Calculations on the gas-phase reaction V(iPr)Cl3 → VCl3 + iPr with PBE0-D3(BJ) yield a V-C distance to the leaving ligand in the reactant of 1.973 Å, a total Wiberg-Mayer bond order to the leaving ligand of 0.90, a relaxed force constant of the bond that breaks of 183 N/m, a Bader charge on the leaving ligand in the reactant of -0.15 e and an electronic dissociation energy to unrelaxed fragments of 200 kJ/mol.